an isolated pair of neutral Li and Kr atoms (lowest electronic state found, the interaction energy over the bare nuclei's repulsion) was studied in scalar-relativistic r2SCAN (remark: not checked against measurements), where its screening function (0.8 Å apart) equals 0.0359, its screening function (0.9 Å apart) equals 0.0281, its screening function (1 Å apart) equals 0.0221, its screening function (1.1 Å apart) equals 0.0171, its screening function (1.2 Å apart) equals 0.0131 and its screening function (1.3 Å apart) equals 0.00983.
Within rev-vdW-DF2, the reaction Ti(N(CH3)2)(Cp)* → Ti(N(CH3)2)* + (Cp)* on Si-terminated TiSi(210) (axes b < c < a) (remark: this method puts whole depositions too far uphill) is found to have a reaction energy (each species adsorbed separately) of 1.40 eV.
the gas-phase reaction Rh(acac)(cod) → Rh(acac) + cod (acac: acetylacetonate, cod: 1,5-cyclooctadiene) was studied in CCSD(T)//PBE0-D3(BJ) (remark: not checked against measurements; a ground state's spin is unsure), where its reaction enthalpy at 298 K equals 398.3 kJ/mol.
the gas-phase ion-pair formation e⁻ + GeMe(OH)2 → GeMe(OH)⁺ + OH⁻ + e⁻ was studied in CCSD(T)//ωB97X-D3(BJ) (remark: not checked against measurements), where its thermochemical threshold energy at 0 K equals 9.50 eV.
Within a mean-field microkinetic model on r2SCAN+rVV10//rev-vdW-DF2 (worse than guessing on published processes), thermal ALD of Ir on Ir(111) from Ir(acac)3, then chd (doses: 10 Pa for 2 s then 100 Pa for 10 s, with 5 s purges, acac: acetylacetonate, chd: 1,3-cyclohexadiene) (remark: this model missed its lab check; the model has no sink for the precursor's carbon, so any that stays limits growth; no growth of Ir; that may be false, as this functional puts deposition too far uphill) is found to have a net Ir growth per cycle (200 °C) of 0.00 atoms/nm².
An O atom (bonded to 1 In, 1 Ga and 1 Zn at 1.83 to 2.05 Å) in a-InGaZnO4 at a low density of 5.24 g/cm³ (quenched structure 3, no defects) was studied in DFT (r2SCAN) (remark: such values missed their lab check; a learned potential made the glass), where its quadrupole coupling C_Q of ¹⁷O equals 4.91 MHz and its field-gradient asymmetry η equals 0.26.
Within scalar-relativistic r2SCAN, the isolated neutral Zr–Bi diatomic system (putative electronic ground state) is found to have an energy of the next electron configuration found above the lowest (1.1 Å apart) of 0.69 eV, an energy of the next electron configuration found above the lowest (1.2 Å apart) of 0.05 eV, an energy of the next electron configuration found above the lowest (1.3 Å apart) of 0.31 eV, an energy of the next electron configuration found above the lowest (1.6 Å apart) of 0.23 eV, an energy of the next electron configuration found above the lowest (1.8 Å apart) of 0.18 eV and an energy of the next electron configuration found above the lowest (2 Å apart) of 0.07 eV.
the gas-phase dissociative electron attachment e⁻ + Sb(OMe)3 → Sb(OMe)2⁻ + OCH3 was studied in r2SCAN-D4//ωB97X-D3(BJ) (remark: not checked against measurements), where its thermochemical threshold energy at 0 K equals 1.93 eV.
an isolated Ru adatom at the A step of stepped Cu(111) (square microfacet) was studied in transition-state theory on r2SCAN+rVV10 (remark: this method missed its lab check on barriers; the adatom is metastable, as it's lower once it enters or rearranges the surface), where its rate per path of hopping along the step's foot (25 °C) equals 2e+06 s⁻¹, its rate per path of hopping along the step's foot (100 °C) equals 3.5e+07 s⁻¹, its rate per path of hopping along the step's foot (250 °C) equals 9.4e+08 s⁻¹ and its rate per path of hopping along the step's foot (400 °C) equals 5.8e+09 s⁻¹.
Within r2SCAN+rVV10 on rescaled rev-vdW-DF2 geometries, Mo in place of one Si atom 0.6 Å below the Si-terminated hexagonal MoSi2(10-11) surface (remark: the same calculation in rev-vdW-DF2 missed its lab check on pure metals) is found to have a substitution energy (Mo taken from solid Mo, Si returned to solid Si) of 1.69 eV and a segregation energy (from the like site 4.5 Å deep, negative if this site is favored) of -0.75 eV.
Within PBE0-D3(BJ)//ωB97X-D3(BJ), gaseous RhClBr2⁻ (quartet, anion of: dibromochlororhodium) (remark: a ground state's spin is unsure) is found to have an electronic energy of the doublet relative to the quartet of 0.12 eV.
Within RPBE//rev-vdW-DF2, the reaction PtF6(gas) + 5/2 SiH3N(CH3)2(gas) ⟶ PtSi(solid) + 3/2 SiF4(gas) + 5/2 HN(CH3)2(gas) + 5/2 H2(gas) (remark: this method missed its lab check, putting depositions too far uphill) is found to have an electronic reaction energy of -16.66 eV, a reaction free energy with each gas at 1 bar (200 °C) of -18.07 eV, a reaction free energy with each gas at 1 bar (300 °C) of -18.38 eV and a reaction free energy with each gas at 1 bar (400 °C) of -18.70 eV.